Simulation summary

We ran HISS on an O vacancy with added SH near the interface of amorphous Al2O3 on amorphous InGaZnO4 (0.6 Å into the amorphous Al2O3 from interface 1) (remark: one site in one model; shallow levels aren't counted; the passivant doesn't stay bonded at the defect; the defect moves or rebonds away from this site; includes a wider rearrangement of the stack; a more oxidized form may be more stable; its depth differs with its charge) and found that its stable charge state at the VBM of amorphous InGaZnO4 is 5 e.
We ran HSE on near-interface N_O in an a-SiO2/a-InGaZnO4 stack (in the amorphous SiO2, 1.3 Å away from interface 1) (remark: one site in one model; shallow levels aren't counted) and found that its stable charge state at the VBM of amorphous InGaZnO4 is 1 e and its stable charge state with the Fermi level at the conduction band minimum of a-InGaZnO4 is -1 e.